MgAl (R-3m) by DFT (PBE) -> D(E) averaged from about 0.2 eV below to about 0.2 eV above EF 0.415 states/eV per atom, average Fermi velocity 11.81 10⁵ m/s
WGeSi, film with its surfaces parallel to the (100) planes, approx. thickness 8 Å, Ti instead of the outermost Ge by DFT (PBE) -> D(E) averaged from about 0.2 eV below to about 0.2 eV above EF 0.578 states/eV per atom
cubic titanium(IV) carbide(001), t_film = 10.7 Å by DFT (PBE) -> D(E) averaged from about 0.2 eV below to about 0.2 eV above EF 0.162 states/eV per atom
ThOs2Si2 (I4/mmm) by DFT (PBEsol) -> D(E) averaged from about 0.2 eV below to about 0.2 eV above EF 0.531 states/eV per atom